First-principles data

amorphous SiO₂ film surface with an areal OH density of 4.1/nm², bis(ethylcyclopentadienyl)ruthenium adsorbed on a full inhibitor layer of pivalic acid (bound by tBuCOOH + OH* → C5H9O2* + H2O; 2.8 per nm²), less one molecule per cell,, 1.45 nm² periodic slab model by rev-vdW-DF2//r²SCAN+rVV10 (remark: not checked against measurements; one patch of a glass that a learned potential made; the slab has a lower form) -> molecular adsorption energy (negative if bound) -0.90 eV